Computed values

According to r2SCAN+rVV10, triisobutylaluminium adsorbed on a full inhibitor layer of aniline (bound by aniline → C6H6N* + ½ H2; 1.9 per nm²) on pristine Ru(0001) (in-plane cell area 1.57 nm²) has a nearest-neighbor distance from the molecule's Al to inhibitor N of 2.02 Å, a z(Al, precursor) − z(top heavy atom, undisturbed layer) of 1.7 Å and a total Bader charge of the adsorbed molecule of 0.03 e.

According to r2SCAN+rVV10, AlCl3 adsorbed on a full inhibitor layer of aniline (bound by aniline → C6H6N* + ½ H2; 2.6 per nm²) on pristine Mo(110) (in-plane cell area 1.54 nm²) has a nearest-neighbor distance from the molecule's Al to inhibitor N of 1.95 Å, a z(Al, precursor) − z(top heavy atom, undisturbed layer) of 2.0 Å and a total Bader charge of the adsorbed molecule of -0.02 e.